Computed values

PBEsol on r2SCAN+rVV10 geometries gives a shorted metal-ferroelectric-metal structure of Pca2_1 Hf0.5Zr0.5O2(001) with Ti-terminated TiN(111) as top and bottom electrodes (8 cation planes thick, ordered alloy, rock-salt TiN strained to fit the film, abrupt single-domain model, polarization counted from cubic fluorite, with 1 O removed for each outermost cation at its top interface, polarized toward the top interface) (remark: not checked against measurements; a band edge is near the Fermi level in r2SCAN+rVV10, so carriers may spill into the film; the reference film became distorted at an interface) a shift of the top interface's electron barrier from the stoichiometric interface's of -0.25 eV.
RPBE on r2SCAN+rVV10 geometries predicts that a shorted capacitor of polar (Pca21) Hf0.5Zr0.5O2 (111) between Ru(0001) electrodes (6 cation planes thick, ordered alloy, hcp Ru strained to fit the film, abrupt single-domain model, polarization counted from cubic fluorite, with 1/2 O added for each outermost cation at its top interface, polarized toward the top interface) (remark: not checked against measurements) has a shift of the top interface's electron barrier from the stoichiometric interface's of 0.38 eV.
RPBE on r2SCAN+rVV10 geometries gives a shorted FeCAP made of (001)-oriented Pca21 Hf0.5Zr0.5O2 and Mo(110) electrodes (8 cation planes thick, ordered alloy, bcc Mo strained to fit the film, abrupt single-domain model, polarization counted from cubic fluorite, with 1/2 O added and 1/2 H added for each outermost cation at its top interface, polarized toward the top interface) (remark: not checked against measurements) a shift of the top interface's electron barrier from the stoichiometric interface's of 0.09 eV.
PBEsol on r2SCAN+rVV10 geometries gives a shorted FeCAP made of (001)-oriented Pca21 Hf0.5Zr0.5O2 and W(110) electrodes (8 cation planes thick, ordered alloy, bcc W strained to fit the film, abrupt single-domain model, polarization counted from cubic fluorite, with 1/2 O removed for each outermost cation at its top interface, polarized toward the top interface) (remark: not checked against measurements) a shift of the top interface's electron barrier from the stoichiometric interface's of -0.74 eV.